When ordered Hf0.25Ti0.75Si in Pmmm, No. 47 (under uniaxial strain of -3% in the [100] direction, other dimensions fixed) is calculated with PET-MAD-S 1.6 (machine-learned potential), the energy relative to the unstrained cell is 10.27 meV/atom and the uniaxial stress, positive in tension is -7.489 GPa.
When CdNa2Br4 in Cmmm, No. 65 (under uniaxial strain of -2.25% in the [001] direction, other dimensions fixed) is calculated with rSCAN (remark: doubtful), the hole mass (harmonic mean over directions) is 1.652 m_e.
When CO2 in P4_2/mnm, No. 136 (under an applied pressure of 6 GPa) is calculated with rVV10, the mean electron mass is 0.80 electron masses.
When BiAsSe2Te in R-3m is calculated with PET-OMat-S+D3(BJ) (machine-learned potential), the bulk modulus is 36 GPa.
When ordered Mg2Sn0.5Si0.5O4 in P3m1, No. 156 is calculated with hybrid DFT (HSE06), the energy of formation is -2.5 eV per atom.
We ran DFT (r2SCAN) on PbBi2HfO6 in R3 and found that its onset of strong absorption (10 per μm) is 3.086 eV, its reflectance at 589 nm is 20.27 %, its refractive index at 589 nm is 2.638, its extinction coefficient at 589 nm is 0.000, its refractive index at 193 nm is 2.127 and its extinction coefficient at 193 nm is 1.849.
When In2Au3 in R-3m, No. 166 is calculated with rSCAN, the calculated band gap is 0.0 eV.
We ran DFT (PBEsol) on ordered Cd0.6Zn0.4Te in I-4m2, No. 119 (remark: doubtful) and found that its static permittivity is 12.
We ran DFT (PBEsol) on VSnO4 in Pmn21 and found that its density is 5.335 g/cm³, its mean distance to the nearest neighbour is 1.929 Å, its lattice constant a is 3.048 Å, its lattice constant b is 9.690 Å, its lattice constant c is 4.925 Å and its mean distance from the Sn site to its 6 nearest neighbours is 2.064 Å.
When GaNi9Sc2 in P4/mmm, No. 123 (+1.2% isotropic strain within the (001) plane) is calculated with MACE-MPA-0 (machine-learned potential), the volume is 12 Å³ per atom.
We ran DFT (PBEsol) on ordered K0.2Na0.8Cl in Immm, No. 71 and found that its elastic Debye temperature is 287.3 K.
We ran MACE-MPA-0 (machine-learned potential) on NaAg2ScCl6 in R3 and found that its shear modulus (Hill average) is 7.33 GPa, its Young's modulus (Hill average) is 19.92 GPa, its elastic constant C11 is 35.85 GPa, its elastic constant C12 is 20.39 GPa, its elastic constant C13 is 16.53 GPa and its elastic constant C33 is 33.11 GPa.
We ran hybrid DFT (HSE06) on chalcopyrite CdSiAs2 in I-42d, No. 122 and found that its lattice constant a is 5.913 Å, its lattice constant c is 10.95 Å, its density is 5.037 g/cm³, its mean distance to the nearest neighbour is 2.435 Å, its shortest distance from Si to its first shell of neighbours is 2.363 Å and its longest distance from Si to its first shell of neighbours is 2.363 Å. Experiment gives it a = 5.884, c = 10.882 Å (chalcopyrite, 298 K) and a density of 5.12 g/cm³ (chalcopyrite, X-ray density, X-ray diffraction).
We ran WC on InCo2Ge in Fm-3m, No. 225 and found that its volume is 13 Å³ per atom.
We ran DFT (PBEsol) on Sc2CaSiO6 in Cc, No. 9 and found that its calculated band gap is 4.5 eV.
We ran hybrid DFT (HSE06) on V6PdPtSi4 in Pm, No. 6 (remark: doubtful: it includes the strain energy of another functional's geometry) and found that its energy of formation is -0.5 eV per atom.
We ran DFT (LDA) on Ni5Pt4Mn in P4/m, No. 83 and found that its density of states within about 0.2 eV of the Fermi level is 1.693 states/eV per atom, its spin polarisation near the Fermi level is -4.92 % and its largest spin moment on one atom is 3.002 μB.
We ran PBEsol+DMFT on Fe2La3O3P2 in I4/mmm, No. 139 and found that its calculated band gap is 0.0 eV.
We ran HSE06+D3 on C16H4F6P2Se2 in P-1, No. 2 and found that its lattice constant a is 4.000 Å, its lattice constant b is 6.217 Å, its lattice constant c is 16.23 Å, its density is 2.223 g/cm³ and its mean distance to the nearest neighbour is 1.346 Å.
When Al6BAs7 in R3m, No. 160 is calculated with PET-OMat-S (machine-learned potential), the elastic constant C44 is 36.83 GPa, the Poisson's ratio (Hill average) is 0.259, the Vickers hardness (empirical estimate) is 6.196 GPa, the longitudinal speed of sound in a polycrystal is 5.821 km/s, the transverse speed of sound in a polycrystal is 3.322 km/s and the elastic Debye temperature is 390.8 K.
When Ni2MnP in P4/mmm, No. 123 is calculated with DFT (r2SCAN), the density of states within about 0.4 eV of the Fermi level is 0.564 states/eV per atom and the largest spin moment on one atom is 3.486 μB.
When Zn2Ag9Fe in P4/mmm, No. 123 is calculated with DFT (PBEsol), the volume is 16 Å³ per atom.
When Co5Nb3Ti2 in P4/mmm, No. 123 is calculated with DFT (r2SCAN), the bulk modulus is 212 GPa.
When GaScYN3 in Imm2, No. 44 (under an applied pressure of 5 GPa) is calculated with hybrid DFT (HSE06), the calculated smallest direct gap is 2.729 eV.